Crystal, Symmetry, Case, Theory, Remark, Result
orthorhombic ordered In0.4Ga0.6P0.4As0.6, Imm2, "+2% biaxial strain in the (001) plane, other dimensions held", optB88-vdW, -, "energy relative to the unstrained cell 7.856 meV/atom; mean in-plane stress, positive in tension 2.395 GPa"
tetragonal OSb2Sr4, I4mm, -1.2% biaxial strain in the (001) plane, TM, doubtful, "energy relative to the unstrained cell 2.876 meV/atom; mean in-plane stress, positive in tension -1.209 GPa"
tetragonal CdNa2S4Sn, I-4, +1.12% shear strain between [110] and [001], OFR2, doubtful: the cell may not be fully relaxed, energy relative to the unstrained cell 0.039 meV/atom
monoclinic AuCuI4RbTl, C2, -1% uniaxial strain along [100], r2SCAN+D3(BJ), -, "energy relative to the unstrained cell 0.312 meV/atom; uniaxial stress, positive in tension -0.271 GPa"